Simulation summary

RPBE predicts that Ba2AgAuBi2 [P-6m2] (1/1 superlattice) has a formation energy per atom of -0.77 eV atom⁻¹. LDA predicts that VNbN2 [P-6m2] has a formation energy per atom of -1.53 eV atom⁻¹. PBE gives BaSrPt2As2 [P-3m1] (1/1 superlattice) (remark: doubtful: it includes the strain energy of another functional's geometry) a formation energy per atom of -0.93 eV atom⁻¹. PBE gives PbHfN2 [Ima2] (remark: doubtful: it includes the strain energy of another functional's geometry) a formation energy per atom of -0.81 eV atom⁻¹. SCAN gives CuRuRhNiAl4 [Pm] (2/2 superlattice) (remark: doubtful: it includes the strain energy of another functional's geometry) a formation energy per atom of -0.85 eV atom⁻¹. RPBE predicts that NiPtFe2 [P4/mmm] (3/3 superlattice) (remark: doubtful: it includes the strain energy of another functional's geometry) has a formation energy per atom of -0.13 eV atom⁻¹. MACE-MPA-0 (machine-learned potential) gives a nanosheet of GeSb2Te4 (GST124) (remark: doubtful: it includes the strain energy of another functional's geometry) a formation energy per atom of -0.13 eV atom⁻¹. PBE gives GaAlNAs [P3m1] a formation energy per atom of -0.23 eV atom⁻¹. LDA predicts that AlGaAsSb [Pm] (2/2 superlattice) has a formation energy per atom of -0.22 eV atom⁻¹. MACE-MPA-0 (machine-learned potential) predicts that Mo4NiPtAg2 [Pmm2] (2/2 superlattice) has a formation energy per atom of 0.23 eV atom⁻¹. PET-OMAD-S (machine-learned potential) predicts that HfMoCN [P3m1] (1 + 1 superlattice) has a formation energy per atom of -0.61 eV atom⁻¹. PBE gives MgCu2Si [P6_3/mmc] a formation energy per atom of -0.03 eV atom⁻¹. LAK predicts that CdHgAs4 [P222_1] (2/2 superlattice) (remark: doubtful: it includes the strain energy of another functional's geometry) has a formation energy per atom of 0.03 eV atom⁻¹. PET-OMat-S (machine-learned potential) predicts that Hf6AlSn [Pm-3] has a formation energy per atom of -0.18 eV atom⁻¹. SCAN gives SnPbSi2Ge4 [P3m1] (1 + 1 superlattice) (remark: doubtful: it includes the strain energy of another functional's geometry) a formation energy per atom of 0.18 eV atom⁻¹. PET-OMat-S (machine-learned potential) predicts that Pb2MnSe2Te [P3m1] has a formation energy per atom of -0.41 eV atom⁻¹. r²SCAN gives Ga3AlSb2As2 [Amm2] (1/1 superlattice) a formation energy per atom of -0.33 eV atom⁻¹. PW91 predicts that Co2PdPtNi2 [P3m1] (1/1 superlattice) (remark: doubtful: it includes the strain energy of another functional's geometry) has a formation energy per atom of 0.07 eV atom⁻¹. RPBE predicts that Cu2MnSnSe2S2 [P-421m] (2 + 2 superlattice) (remark: doubtful: it includes the strain energy of another functional's geometry) has a formation energy per atom of -0.34 eV atom⁻¹. PBE+D3(BJ) gives Zn4SeSTe2 [P3m1] (1/1 superlattice) a formation energy per atom of -0.51 eV atom⁻¹. optB88-vdW gives In2NAs [P-4m2] a formation energy per atom of 0.06 eV atom⁻¹. PET-OMAD-S+D3(BJ) (machine-learned potential) gives Cd3STeSe [Pmm2] (1/1 superlattice) a formation energy per atom of -0.46 eV atom⁻¹. LDA gives Nb6IrAu [P-4m2] (2/2 superlattice) a formation energy per atom of -0.27 eV atom⁻¹. PBE predicts that BaSrZn2N2F2 [P21/m] (2 + 2 superlattice) has a formation energy per atom of -1.48 eV atom⁻¹. PET-MAD-S 1.6 (machine-learned potential) predicts that Au2AgIn [Pmm2] has a formation energy per atom of -0.12 eV atom⁻¹. PBEsol predicts that cubic LAO [Pm-3m] has a formation energy per atom of -3.45 eV atom⁻¹. Measurements on La2Al2O6 (R-3c) find a formation enthalpy of -3588 kJ/mol (298 K). PBE gives Co2Ni2Si3Ge [P1] (2/2 superlattice) a formation energy per atom of -0.46 eV atom⁻¹. r²SCAN predicts that a nanosheet of Bi2SeTe2 (remark: doubtful: it includes the strain energy of another functional's geometry) has a formation energy per atom of -0.33 eV atom⁻¹. PBE gives TiSiGe2 [P-4m2] (1/1 superlattice) a formation energy per atom of 0.35 eV atom⁻¹. PBE gives K2PtSeS [Pmmn] (2 + 2 superlattice) a formation energy per atom of -0.93 eV atom⁻¹. LDA gives BaSrMn2O6 [P-3m1] (2/2 superlattice) (remark: not the ground state; doubtful: it includes the strain energy of another functional's geometry) a formation energy per atom of -2.67 eV atom⁻¹. PET-OMAD-S (machine-learned potential) gives rocksalt cesium bromide a formation energy per atom of -1.89 eV atom⁻¹. Experiment gives CsBr (CsCl type, Pm-3m) a formation enthalpy of -408.8 kJ/mol (298 K).